The (010) surface of Hf2N2S (space group Immm) was studied in r2SCAN+rVV10, where its γ_surf equals 1.30 J/m^2.
Within DFT-r2SCAN, the (010) surface plane of NbRbS3 (space group Cmc21) is found to have a γ_surf of 0.14 J/m^2.
Within r2SCAN+rVV10, the (11-1) surface plane of CuY4Te8 (space group Pc) is found to have a γ_surf of 0.62 J/m^2.
The (01-12) surface plane of Ti3Tm5N8 (space group R-3m) was studied in DFT-r2SCAN, where its γ_surf equals 1.25 J/m^2.
The (100) surface of ScMg2Zn (space group F-43m) was studied in DFT-r2SCAN, where its γ_surf equals 1.15 J/m^2.
Within DFT-r2SCAN, the (001) surface of Y2Ni (space group Pnma) (no spin) is found to have a γ_surf of 1.01 J/m^2.
The (100) surface plane of GaHo4S3 (space group Pm-3m) was studied in DFT-PBEsol, where its γ_surf equals 0.83 J/m^2.
The (001) surface plane of MnMg3O4 (space group I4/mmm) was studied in r2SCAN+U, where its γ_surf equals 0.99 J/m^2.
The (10-1) surface plane of V3KO7 (space group C2/m) was studied in DFT-r2SCAN, where its γ_surf equals 0.47 J/m^2.
The (111) surface of Ir3Cu (space group Pm-3m) was studied in DFT-r2SCAN, where its γ_surf equals 1.97 J/m^2.
Within DFT-r2SCAN, the (121) surface of Ni4SnGe3 (space group Imm2) (no spin) is found to have a γ_surf of 1.18 J/m^2.
The (001) surface plane of Al4V2Sc (space group I4/mmm) was studied in DFT-r2SCAN, where its γ_surf equals 1.92 J/m^2.